First-principles data

Formula & Space group & Method & Result \\
\hline
Tl$_{2}$AgHg$_{2}$Br$_{8}$ & C2/m & r2SCAN+rVV10 & mean Bader basin volume (Tl) 30.2 Å³; mean Bader basin volume (Ag) 18.8 Å³; mean Bader basin volume (Hg) 24.0 Å³; mean Bader basin volume (Br) 33.1 Å³ \\
SrMoCoP$_{2}$ & I$\bar{4}$m2 & r²SCAN & mean Bader basin volume (Sr) 18.8 Å³; mean Bader basin volume (Mo) 15.5 Å³; mean Bader basin volume (Co) 12.8 Å³; mean Bader basin volume (P) 22.7 Å³ \\
TlBaCrCl6 & P-31c & r2SCAN+U+rVV10 & mean Bader basin volume (Tl) 32.5 Å³; mean Bader basin volume (Ba) 29.2 Å³; mean Bader basin volume (Cr) 9.2 Å³; mean Bader basin volume (Cl) 32.1 Å³ \\
La2Pd3PtAl4 & P-4m2 & r²SCAN & mean Bader basin volume (La) 21.9 Å³; mean Bader basin volume (Pd) 28.6 Å³; mean Bader basin volume (Pt) 28.7 Å³; mean Bader basin volume (Al) 9.6 Å³ \\
Hf$_{3}$PtCu$_{2}$ & P$\bar{3}$m1 & r²SCAN & mean Bader basin volume (Hf) 14.4 Å³; mean Bader basin volume (Pt) 26.5 Å³; mean Bader basin volume (Cu) 17.2 Å³ \\
MgIn4S7 & P-3m1 & r2SCAN+rVV10 & mean Bader basin volume (Mg) 5.9 Å³; mean Bader basin volume (In) 15.4 Å³; mean Bader basin volume (S) 27.5 Å³ \\
NiCu$_{2}$Zn$_{6}$ & P$\bar{3}$m1 & r²SCAN & mean Bader basin volume (Ni) 12.7 Å³; mean Bader basin volume (Cu) 12.7 Å³; mean Bader basin volume (Zn) 12.8 Å³ \\
Sr$_{3}$Pd$_{2}$Cu$_{3}$ & Cmcm & r²SCAN & mean Bader basin volume (Sr) 20.4 Å³; mean Bader basin volume (Pd) 29.1 Å³; mean Bader basin volume (Cu) 24.3 Å³ \\